Calculated properties

Compound	Space group	System	Method	Result
La2SSeH2	P-3m1	on the lattice of Y2SSeH2	DFT (r2SCAN)	static k value 11.7
AlB2P3	P3m1	-	DFT (LDA)	cell volume per atom 14.0 Å³/atom